Calculated properties

diffusion of the pair of substitutional Al and a vacancy on Ti sites along the Σ5 (210)[001] symmetric tilt grain boundary in rock-salt TiN by r2SCAN meta-GGA (remark: not checked against measurements) → segregation energy from the same defect in bulk TiN (negative if bound) -0.64 eV